clean TiN(100), reaction [C6H6N]* + MoOF4 → F* + [C6H6N]MoOF3* at a full inhibitor layer of aniline (bound by aniline → C6H6N* + ½ H2; 4.5 per nm²), 1.78 nm² cell
functional: optB88-vdW//r2SCAN+rVV10
remark: not checked against measurements; from a constrained structure, not a true saddle; the top may be a constrained point on the way into the layer
ETS − E(separated reactants): 0.64 eV